DFT results

Crystal & Space group & Functional & Result \\
\hline
orthorhombic SiO$_2$ & Cmce & r²SCAN & avg. Bader charge (Si) 3.38 e; avg. Bader charge (O) -1.69 e \\
hexagonal LaPdGe & P$\bar{6}$m2 & r²SCAN & avg. Bader charge (La) 1.59 e; avg. Bader charge (Pd) -0.89 e; avg. Bader charge (Ge) -0.70 e \\
Sc5ZrC4 & C2/m & r²SCAN & avg. Bader charge (Sc) 1.38 e; avg. Bader charge (Zr) 1.99 e; avg. Bader charge (C) -2.22 e \\
triclinic BaRh$_2$F$_{12}$ & P$\bar{1}$ & r2SCAN+rVV10 & avg. Bader charge (Ba) 1.79 e; avg. Bader charge (Rh) 2.27 e; avg. Bader charge (F) -0.53 e \\